Calculated properties

ordered Hf$_{0.5}$Zr$_{0.5}$O$_2$ in Cmmm, point defect K$_\text{Zr}$, dopant-favourable growth limit, (Δμ_K, Δμ_Zr) = (-2.19, -9.04) eV with respect to the elements by r²SCAN with HSE06 band edges + a polaron self-interaction correction (remark: the host itself is unstable; the chemical potentials are unsure; not checked against measurements) -> formation energy at the VBM for charge state -2 8.62 eV
rhombohedral yttrium oxyfluoride, point defect Ir$_\text{Y}$, μ$_i$ = μ$_i$(pure element) for every species by hybrid DFT (HSE06) (remark: a hybrid suits this metal reservoir poorly; not checked against measurements) -> formation energy at the VBM for charge state -2 17.61 eV
BiSbTe3 in P2/m, Cd on Sb's site, an ordered alloy, in the growth that favours it most, with chemical potentials relative to the elements of -1.03 eV for Cd and -0.33 eV for Sb by r²SCAN+rVV10 with HSE06 band edges (remark: an unsure finite-size correction; not checked against measurements) -> formation energy at the VBM for charge state -1 0.43 eV, formation energy for E$_F$ in the middle of the band gap 0.13 eV
galena (lead sulphide), point defect Cl$_\text{S}$, dopant-favourable growth limit, (Δμ_Cl, Δμ_S) = (-2.19, -1.34) eV with respect to the elements by r²SCAN+rVV10 with HSE06 band edges + a hydrogenic model with r²SCAN's band mass (remark: not checked against measurements) -> formation energy at the VBM for charge state 0 0.40 eV
Mg3CdTe4 in P-43m, Ir on Cd's site, an ordered alloy, in the growth that favours it most, with chemical potentials relative to the elements of 0 eV for Ir and -0.52 eV for Cd by r²SCAN+rVV10 with HSE06 band edges (remark: not checked against measurements) -> formation energy at the VBM for charge state +2 1.82 eV, formation energy at the VBM for charge state +1 2.10 eV, formation energy at the VBM for charge state 0 2.91 eV, formation energy at the VBM for charge state -1 5.03 eV, formation energy at the VBM for charge state -2 7.84 eV, formation energy for E$_F$ in the middle of the band gap 2.91 eV
Pb2ZrTiO6 in R3m, Pt on Ti's site, in the growth that favours it most, with chemical potentials relative to the elements of -0.12 eV for Pt and -8.05 eV for Ti by r²SCAN with HSE06 band edges (remark: not checked against measurements) -> formation energy at the VBM for charge state +2 -0.51 eV, formation energy at the VBM for charge state 0 0.46 eV, formation energy at the VBM for charge state -1 3.38 eV, formation energy at the VBM for charge state -2 5.93 eV, formation energy for E$_F$ in the middle of the band gap 0.46 eV
cubic ordered Ga$_{0.75}$Al$_{0.25}$P in P$\bar{4}$3m, point defect Cl$_\text{i}$, ordered alloy, under the most favorable growth conditions for the defect, Δμ_Cl = -1.88 eV relative to the elemental phase by r²SCAN with HSE06 band edges (remark: a lower state may be missing; not checked against measurements) -> formation energy at the VBM for charge state +1 3.26 eV, formation energy at the VBM for charge state -1 6.12 eV, formation energy for E$_F$ in the middle of the band gap 4.40 eV
cubic ordered AlSb$_{0.125}$As$_{0.875}$ in F$\bar{4}$3m, vanadium dopant on an Al site, ordered alloy, 16e, first shell 3 As and 1 Sb at 2.49 Å on average, optimal growth conditions for the defect, Δμ_V = -0.4 eV, Δμ_Al = -0.32 eV (elemental reference) by r²SCAN with HSE06 band edges (remark: the defect may not keep this charge in a larger cell; not checked against measurements) -> formation energy at the VBM for charge state +2 1.35 eV
orthorhombic lead zirconium oxide in Pbam, point defect Ge$_\text{Zr}$, dopant-favourable growth limit, (Δμ_Ge, Δμ_Zr) = (-3.59, -9.04) eV with respect to the elements by r²SCAN with HSE06 band edges (remark: not checked against measurements) -> formation energy at the VBM for charge state +4 -1.06 eV, formation energy at the VBM for charge state +3 -0.25 eV, formation energy at the VBM for charge state +2 -0.17 eV, formation energy at the VBM for charge state 0 0.72 eV, formation energy at the VBM for charge state -1 4.65 eV, formation energy at the VBM for charge state -2 7.24 eV
ferroelectric lithium tantalate, point defect Nb$_\text{Li}$, μ$_i$ = μ$_i$(pure element) for every species by hybrid DFT (HSE06) (remark: a hybrid suits this metal reservoir poorly; not checked against measurements) -> formation energy at the VBM for charge state 0 3.56 eV, formation energy at the VBM for charge state -1 8.38 eV, formation energy at the VBM for charge state -2 13.21 eV
triclinic ordered GeSe$_{0.25}$S$_{0.75}$ in P$\bar{1}$, point defect Ir$_\text{Ge}$, ordered alloy, 2i, first shell of 2 S plus 1 Se averaging 2.48 Å, optimal growth conditions for this defect, elemental-referenced chemical potentials -1.48 eV for Ir and 0 eV for Ge by r²SCAN+rVV10 with HSE06 band edges (remark: not checked against measurements) -> formation energy at the VBM for charge state +1 1.82 eV, formation energy at the VBM for charge state 0 2.43 eV, formation energy at the VBM for charge state -1 3.18 eV, formation energy at the VBM for charge state -2 4.30 eV, formation energy at the VBM for charge state -3 5.51 eV, formation energy for E$_F$ in the middle of the band gap 2.37 eV